Within DFT-HSE06, a Hf atom (bonded to 5 O at 1.94 to 2.26 Å; 2.0 Å from the defect's centre; 2.6 Å into the amorphous HfO2 from the interface) at an O vacancy (charge +2; 4.2 Å into the amorphous HfO2 from the interface) in a stack of HfO2-on-silicon system with (001) substrate orientation (remark: one small model of the interface; includes a wider rearrangement of the stack; atoms move off their sites; the defect has rebonded away from its first site; not converged with the cell's size) is found to have a ground-state intrinsic atomic orbital (IAO) charge on the hafnium atom of 1.62 e.

A Hf atom (bonded to 7 O at 2.04 to 2.61 Å; 3.4 Å into the amorphous HfO2 from the interface) in a stack of all-amorphous HfO2-on-Al2O3 stack was studied in DFT-HSE06 (remark: one small model of the interface), where its ground-state intrinsic atomic orbital (IAO) charge on the hafnium atom equals 1.53 e.

A Hf atom (bonded to 5 O at 1.97 to 2.18 Å; 4.4 Å into the amorphous HfO2 from the interface) in a stack of all-amorphous HfO2-on-InGa3Zn2O8 stack was studied in DFT-HSE06 (remark: one small model of the interface), where its ground-state intrinsic atomic orbital (IAO) charge on the hafnium atom equals 1.54 e.

A Hf atom (bonded to 3 O at 1.97 to 2.11 Å and 3 N at 2.24 to 2.31 Å; 0.5 Å into the amorphous HfO2 from the interface at the N face (000-1) of GaN) in a stack of HfO2/GaN(0001) stack was studied in DFT-HSE06 (remark: one small model of the interface), where its ground-state intrinsic atomic orbital (IAO) charge on the hafnium atom equals 1.49 e.

Within DFT-HSE06, a Hf atom (bonded to 6 O at 1.93 to 2.31 Å; 2.0 Å from the defect's centre; 1.4 Å into the orthorhombic Hf0.5Zr0.5O2 from the interface) at an O vacancy (charge 0; 1.8 Å into the orthorhombic Hf0.5Zr0.5O2 from the interface) in a stack of o-Hf0.5Zr0.5O2(100)/a-SiO2 heterostructure (remark: one small model of the interface; the alloy is an ordered stand-in) is found to have a ground-state intrinsic atomic orbital (IAO) charge on the hafnium atom of 1.32 e.

A Hf atom (bonded to 1 F at 1.91 Å and 7 O at 2.06 to 2.66 Å; bonded to the added F; 2.7 Å into the amorphous HfO2 from the interface) at an O dangling bond (backed by one Hf) with F in place of the O (charge 0; 1.3 Å into the amorphous HfO2 from the interface) in a stack of 1L WSe2 covered by amorphous HfO2 was studied in HSE06 on HSE06+D3(BJ) geometries (remark: one small model of the interface), where its ground-state intrinsic atomic orbital (IAO) charge on the hafnium atom equals 1.64 e.

Within HSE06 on HSE06+D3(BJ) geometries, a Hf atom (bonded to 5 O at 1.99 to 2.13 Å; 2.1 Å into the amorphous HfO2 from the interface) in a stack of 1L MoS2 covered by amorphous HfO2 (remark: one small model of the interface) is found to have a ground-state intrinsic atomic orbital (IAO) charge on the hafnium atom of 1.54 e.

Within DFT-HSE06, a Hf atom (bonded to 5 O at 1.94 to 2.15 Å; 2.2 Å from the defect's centre; 0.8 Å into the amorphous HfO2 from the interface) at an O vacancy (charge +1; spin moment 1 μB; 2.7 Å into the amorphous HfO2 from the interface) in a stack of all-amorphous HfO2-on-SiO2 stack (remark: one small model of the interface; includes a wider rearrangement of the stack) is found to have a ground-state intrinsic atomic orbital (IAO) charge on the hafnium atom of 1.48 e.